First-principles data

With transition-state theory with Eckart tunneling on ωB97M-V//ωB97X-D3(BJ), we obtain for the metathesis reaction WBr5 + GeH4 → WHBr4 + GeH3Br in the gas phase (remark: not checked against measurements; strong spin-orbit coupling is left out) a log₁₀[k∞(100 °C)/(cm³ molec⁻¹ s⁻¹)] of -22.7, a log₁₀[k∞(200 °C)/(cm³ molec⁻¹ s⁻¹)] of -20.9, a log₁₀[k∞(300 °C)/(cm³ molec⁻¹ s⁻¹)] of -19.6 and a log₁₀[k∞(400 °C)/(cm³ molec⁻¹ s⁻¹)] of -18.8.
Calculations on the gas-phase reaction RhH2F4 + H2 → RhH3F3 + HF with CCSD(T)//ωB97X-D3(BJ) (remark: the same calculation in ωB97M-V missed its lab check on transition metals' reaction enthalpies; a species has a lower, rearranged form; a species is a high-lying quartet, not what would really form) yield an enthalpy of reaction at 298 K of -160.8 kJ mol⁻¹.
With DD-RSH-CAM, we obtain for interstitial arsenic in Al7BN8 (Cm, no. 8) (atomically ordered alloy) (remark: a lower state may be missing; this method missed its lab check) a (3+/+) CTL above the VBM of 2.62 eV, a (3+/+) CTL below the CBM of 3.28 eV, a (+/-) CTL above the VBM of 3.94 eV, a (+/-) CTL below the CBM of 1.96 eV, a (-/3-) CTL above the VBM of 4.71 eV and a (-/3-) CTL below the CBM of 1.18 eV.
Calculations on the surface step H2* → 2 H* over mixed Al/Rh-terminated RhAl(110) carrying 13.8 H per nm² (surface cell area 1.01 nm²) with rev-vdW-DF2 (remark: not checked against measurements) yield a reaction energy E_rxn, non-interacting separate adsorbates of -0.05 eV.
With PBEsol ΔSCF on r2SCAN+rVV10 geometries, we obtain for a surface Al atom (bonded to 3 N, and to N of the adsorbate; level with the adsorbate-free surface's top heavy atom) beside reacted SiH3(NiPr2) (split into C6H16NSi (on Al and N) and H (on Al)) on pristine AlN (10-10) facet (at a coverage of 1.08/nm²) (remark: its lab check passed, but had no case like this; its calibration, in a metal, may not carry over; other products may be lower) an Al 2p3/2 core ionization energy (relative to the vacuum level of the surface with no adsorbate, calibrated using one experimental peak) of 77.82 eV.
Calculations on a surface N atom (bonded to 2 Si, and to Hf of the adsorbate; 0.2 Å below the adsorbate-free surface's top heavy atom; one of 3 alike) beside intact adsorbed Hf(NEtMe)4 on clean β-Si3N4(0001) slab (at a coverage of 0.67/nm²) with r2SCAN on r2SCAN+rVV10 geometries (remark: the surface is metastable, as it has a lower form; partly dissociated, with a bond stretched by over 18%) yield a Bader charge on N in the ground state of -2.16 e, a q_Bader(N) with the core hole (hole charge included) of -1.64 e and a range of initial-state N 1s core-level shifts among like atoms (max − min) of 0.27 eV.
With LAK on r2SCAN geometries, we obtain for an O atom (neighbours Ga at 1.84 Å (which has 4 O), Ga at 1.88 Å (4 O), Ga at 1.98 Å (5 O), In at 2.53 Å (6 O); 2.4 Å from the defect) at an O vacancy (charge +2; the missing O was bonded to 1 In, 2 Ga and 1 Zn; nearest metals In at 2.1 Å, Zn at 2.3 Å, Ga at 2.4 Å, Ga at 2.4 Å and In at 2.8 Å) in a-In–Ga–Zn–O with cation ratio In:Ga:Zn = 1:3:2 (remark: such values missed their lab check; a learned potential made the glass) a ¹⁷O quadrupole coupling C_Q (eQV_zz/h) of 3.64 MHz and a quadrupole asymmetry parameter η of 0.31.
With CCSD(T)//ωB97X-D3(BJ), we obtain for the gas-phase dissociative ionization of CuCl(thf) forming the CuCl⁺ ion and neutral tetrahydrofuran plus 2 e⁻ (thf: tetrahydrofuran) (remark: not checked against measurements) a thermochemical onset at 0 K of 11.82 eV.